| formula | system | theory | remark | log10 of the uptake rate on Cu(111) over that on aminated cristobalite (150 °C) | log10 of the uptake rate on Cu(111) over that on aminated cristobalite (250 °C) | log10 of the uptake rate on Cu(111) over that on aminated cristobalite (350 °C) |
|---|---|---|---|---|---|---|
| bare Cu(111) versus α-cristobalite SiO2(101) with 4.9 NH2 per nm² | initial uptake of tetrakis(ethylmethylamido)hafnium with no inhibitor, precursor partial pressure 10 Pa | transition-state theory on r2SCAN+rVV10 (no better than guessing on published processes) | this method missed its lab check on sticking probabilities; first steps on ideal surfaces, not a film's selectivity; the slab has a lower form; this approach missed its lab check on selectivity; uptake on Cu(111) may be too high | 3.2 | 4.4 | 5.1 |